DFT results

When a (100) film of InGaAs2 (about 12 Å thick ({11-20} on the underlying hexagonal axes), with Sb for the outermost As) is calculated with GGA-PBEsol, the average nearest-neighbor distance is 2.499 angstrom, the thickness between the outermost atoms is 11.62 angstrom and the distance from a substituted site to the nearest host atom in the film is 2.608 angstrom. We ran GGA-PBEsol on the neutral Sn vacancy (V_Sn) in cubic potassium tin telluride K₄SnTe₄ [P4̄3m, cubic] (36-atom cell) and found that its mean outward displacement of first-shell atoms from the defect site is 0.522 angstrom and its maximum atomic displacement in the host lattice is 0.652 angstrom. We ran BLYP on NiAs-type CrSe(101̄0) surface (13.1 Å film) (remark: not the ground state) and found that its magnetic moment per atom is 2.0 μ_B/atom. When monoclinic scandium indium aluminum nitride Sc₂In₃AlN₆ [P2/m, monoclinic] is calculated with PET-OMat-S+D3(BJ) (machine-learned potential), the VRH shear modulus G is 110.4 GPa, the Young's modulus E in the Hill approximation is 275.9 GPa, the maximum phonon frequency at Γ (simulation cell) is 641.2 cm⁻¹, the ΔH_mix relative to Sc₅AlN₆ (P2/m) and In₅AlN₆ (P2/m) is 50.33 meV atom⁻¹, the Poisson's ratio ν_H in the Hill approximation is 0.250 and the longitudinal acoustic velocity (polycrystalline average) is 7.115 km/s.